Within DFT-LDA, an YTi₂Ir₂(100) slab [I4/mmm] (d_slab = 6.3 Å) (remark: doubtful: it includes the strain energy of another functional's geometry) is found to have a surface energy of 2.03 J/m². Within DFT (PBEsol), In₅AlN₅As [P1] is found to have a density of states within about 0.4 eV of the Fermi level of 0.073 states/eV per atom. Within HSE12, a Ge₅Si(001) slab [P2₁] (11.8-Å-thick slab passivated with hydrogen) is found to have a theoretical band gap of 1.82 eV. Within DFT-LDA, Hf2ZrTiSe8 [P2] (remark: doubtful: it includes the strain energy of another functional's geometry) is found to have a formation energy of -1.32 eV per atom.